Computed values

[PBE+D3(BJ)] ordered In0.5Al0.5P in P1, No. 1, Al-site Pb (Pb_Al) (site 4 of 4), substituted fraction x = 1/8 (remark: doubtful: it includes the strain energy of another functional's geometry): energy of substitution = 2.49 eV
[PET-OMat-S+D3(BJ) (machine-learned potential)] Mo1 S4 Sn1 in P-6m2, No. 187, Sn-site Bi (Bi_Sn), substituted fraction x = 1/4: energy of substitution = 1.24 eV
[PBEsol] ordered Ge0.3Si0.7 in Cm, No. 8, Ge-site Sb (Sb_Ge) (site 1 of 3), substituted fraction x = 1/9 (remark: doubtful: it includes the strain energy of another functional's geometry): energy of substitution = 0.90 eV
[PBE] Al1 As3 Ga3 P1 in P1, No. 1, Al-site Zn (Zn_Al), substituted fraction x = 1/4 (remark: doubtful): energy of substitution = 1.05 eV
[MACE-MPA-0 (machine-learned potential)] Al2 Ga3 In1 Sb6 in P31m, No. 157, Ga-site Pb (Pb_Ga), substituted fraction x = 1/9: energy of substitution = 0.76 eV
[SevenNet-0 (machine-learned potential)] S3 Se1 V1 W1 in P3m1, No. 156, vanadium-site Bi (Bi_V), substituted fraction x = 1/4 (remark: doubtful: it includes the strain energy of another functional's geometry): energy of substitution = 3.56 eV
[PET-OMAD-S (machine-learned potential)] Cu2 Sc1 in I4/mmm, No. 139, Cu-site Ag (Ag_Cu), substituted fraction x = 1/18: energy of substitution = 0.08 eV
[PBEsol+D3(BJ)] As1 Ga6 P5 in P3m1, No. 156, P-site Ge (Ge_P) (site 1 of 5), substituted fraction x = 1/15 (remark: doubtful: it includes the strain energy of another functional's geometry): energy of substitution = 1.48 eV
[r²SCAN+rVV10] ordered PtS0.5Se1.5 in P3m1, No. 156, S-site P (P_S), substituted fraction x = 1/4 (remark: doubtful: it includes the strain energy of another functional's geometry): energy of substitution = 0.33 eV
[r2SCAN] ordered Mg0.5Zn0.5Se in P3m1, No. 156, Se-site Cl (Cl_Se) (next to 1 Mg and 3 Zn), substituted fraction x = 1/18 (remark: doubtful): energy of substitution = 1.26 eV
[PBEsol] Cd1 Mg1 O6 Sn2 in R3, No. 146, Mg-site Ag (Ag_Mg), substituted fraction x = 1/4 (remark: doubtful: it includes the strain energy of another functional's geometry): energy of substitution = 6.57 eV
[PBE] Hf1 Pd1 Si1 in Pnma, No. 62, Si-site Al (Al_Si), substituted fraction x = 1/8: energy of substitution = 0.97 eV
[SevenNet-0 (machine-learned potential)] ordered Sn0.75Ge0.25O2 in Immm, No. 71, Sn-site Ga (Ga_Sn) (site 2 of 2), substituted fraction x = 1/6: energy of substitution = 0.96 eV
[MS2] Ga2 In2 S1 Se3 in P3m1, No. 156, In-site Pd (Pd_In) (next to 1 Ga and 3 Se), substituted fraction x = 1/8 (remark: doubtful: it includes the strain energy of another functional's geometry): energy of substitution = 1.87 eV
[PET-OMAD-S (machine-learned potential)] rutile (titanium(IV) oxide), Ti-site Ge (Ge_Ti), substituted fraction x = 1/8: energy of substitution = 4.34 eV
[PBEsol] calcite-type strontium carbonate, Sr-site Cd (Cd_Sr), substituted fraction x = 1/8: energy of substitution = 4.78 eV
[SevenNet-l3i5 (machine-learned potential)] ordered Sn0.2Si0.8C in R3m, No. 160, C-site N (N_C) (site 4 of 5), substituted fraction x = 1/15: energy of substitution = -1.10 eV
[PBEsol] Ni1 Pt1 Si1 in P31m, No. 157, Si-site As (As_Si) (next to 6 Ni and 3 Pt), substituted fraction x = 1/9: energy of substitution = 1.19 eV
[PET-OMAD-S (machine-learned potential)] CuPt-ordered GaAs0.5Sb0.5 in R3m, No. 160, As-site P (P_As), substituted fraction x = 1/7: energy of substitution = -0.01 eV
[PET-OMat-S (machine-learned potential)] Li6ZnO4 in P42/nmc, Cu substituting for Zn, 1 in 4: energy of substitution = 2.33 eV
[PBE] NaLiGaH2 in I4mm, Si substituting for Ga, 1 in 5: energy of substitution = 0.54 eV
[PET-OMat-S (machine-learned potential)] Cs2 Na2 S1 Te1 in P4mm, No. 99, S-site As (As_S), substituted fraction x = 1/4: energy of substitution = 2.49 eV
[PET-OMat-S (machine-learned potential)] half-Heusler TiPtGe, Pt-site Ir (Ir_Pt), substituted fraction x = 1/8: energy of substitution = 0.32 eV
[PET-OMAD-S (machine-learned potential)] C2 Hf1 Si1 in R3m, No. 160, Si-site Ga (Ga_Si), substituted fraction x = 1/7: energy of substitution = 1.32 eV
[MACE-MPA-0 (machine-learned potential)] Al1 Ga1 O3 in Cm, No. 8, O-site Cl (Cl_O) (next to 1 Al and 2 Ga), substituted fraction x = 1/18: energy of substitution = 4.22 eV
[r2SCAN] cobalt ditelluride (CoTe2) in Pnnm, No. 58, Co-site Zn (Zn_Co), substituted fraction x = 1/8: energy of substitution = 0.20 eV
[MACE-MPA-0 (machine-learned potential)] B1 Ga1 P2 in P-4m2, No. 115, Ga-site Sn (Sn_Ga), substituted fraction x = 1/8: energy of substitution = 1.17 eV
[MACE-MPA-0+D3(BJ) (machine-learned potential)] In1 N4 Y3 in R-3m, No. 166, Y-site Zr (Zr_Y) (site 1 of 2), substituted fraction x = 1/12: energy of substitution = 0.04 eV
[PBE+D3(BJ)] ordered WSe0.5Te1.5 in Pm, No. 6, Te-site Bi (Bi_Te) (site 1 of 6), substituted fraction x = 1/12: energy of substitution = 0.94 eV
[MACE-MPA-0 (machine-learned potential)] C3 Hf1 Nb1 Ta1 in I4mm, No. 107, Nb-site Mo (Mo_Nb), substituted fraction x = 1/5: energy of substitution = 1.15 eV
[vdW-DF2] titanium orthosilicate (TiSiO4) in P2, No. 3, Ti-site Sb (Sb_Ti) (site 2 of 2), substituted fraction x = 1/6 (remark: doubtful: it includes the strain energy of another functional's geometry): energy of substitution = 7.99 eV
[SevenNet-l3i5 (machine-learned potential)] Ge2 Si5 in R3m, No. 160, Si-site B (B_Si) (site 3 of 10), substituted fraction x = 1/30: energy of substitution = 0.47 eV